YCrF6 in R-3, -4.5% biaxial strain in the (0001) plane | PBEsol+SOC | maximum local spin moment 2.811 Bohr magnetons | magnitude of the largest atomic orbital magnetic moment 0.039 Bohr magnetons
CsLaTe2 in P63/mmc | PET-MAD-S 1.6 (machine-learned potential) | volume per atom 43.5 Å³ per atom
MgCdGe2As4 in I-4, uniaxial strain ε = +2% along [100] | HSE06 hybrid DFT | volume per atom 25.2 Å³ per atom
γ'-MoC in P63/mmc, fixed MoN cell | HSE06 hybrid DFT (remark: without LO-TO splitting) | maximum zone-center phonon frequency (no LO-TO splitting) 767 cm^-1
cubic BAs, uniaxial strain ε = -1% along [001] | r2SCAN meta-GGA | E_strain 1.161 meV/atom | uniaxial stress (tension positive) -2.639 GPa
Ga2Al4InP7 in Cm | DFT (PBEsol) (remark: doubtful) | ε_s 11.6
CsRbWF6 in P3m1 | DFT (PBEsol) | density of states within about 0.2 eV of the Fermi energy 1.759 states/eV per atom | shear modulus (VRH average) 10.06 GPa | polycrystalline Young's modulus (Hill) 26.47 GPa | ν_H 0.315 | polycrystalline longitudinal sound velocity 2.637 km s⁻¹ | polycrystalline transverse sound velocity 1.370 km s⁻¹
LaPtSi in I41md, -1.5% biaxial strain parallel to (001) | r2SCAN meta-GGA | lattice strain perpendicular to the (001) planes 1.448 %